Computed values

## H-terminated Si(111) (one H per surface Si atom), etch step (*Si)3Si• + CH3F(g) → (*Si)3SiF + CH3(g) (the dangling bond taking F from CH3F), 1.15 nm² surface cell
r2SCAN+rVV10 results
ZPE(TS) − ZPE(adsorbed reactant): -0.09 eV
ZPE correction to the transition-state energy relative to the separated reactants: -0.07 eV
change in zero-point energy upon adsorption, before reaction: 0.02 eV
ZPVE term in ΔE_r (sep. reactants → sep. products): -0.18 eV

## (101) surface of α-cristobalite SiO₂ with 4.9 Q³ silanols per nm², reaction O-H* + SiH3(NiPr2) → O-SiH2(NiPr2)* + H2 (first ligand exchange), 1.63 nm² supercell
r2SCAN+rVV10 results
ΔE_ZPE for the forward barrier from the adsorbed state: -0.08 eV
zero-point energy correction to the transition-state energy relative to the separated reactants: -0.06 eV
ZPE contribution to the adsorption energy of the intact reactant: 0.01 eV
reaction zero-point energy change ΔZPE (infinitely separated reactants to infinitely separated products): -0.18 eV